Calculated properties

crystal & case & theory & remark & absolute height of the 1st of 3 peaks in the oxygen K-edge absorption spectrum [Mb] & O K-edge absorption cross section at the 2nd of 3 peaks [Mb] & σ$_{abs}$ at the 3rd of 3 O K-edge peaks [Mb] \\
\hline
InGaZnO$_4$ (amorphous) & O atom (neighbours Ga at 1.91 Å (which has 5 O), Zn at 2.01 Å (5 O), In at 2.08 Å (4 O); 2.61 Å from the defect) at an O vacancy (charge 0; the missing O was bonded to 2 In, 1 Ga and 1 Zn; nearest metals In at 1.8 Å, Zn at 1.9 Å, Ga at 2.2 Å, In at 2.7 Å and Zn at 3.2 Å), broadening width 1 eV, energies corrected to reproduce the experimental peak in ZnO & r2SCAN with half a core hole & not checked against measurements; a learned potential made the glass & 1.08 & 0.78 & 0.44 \\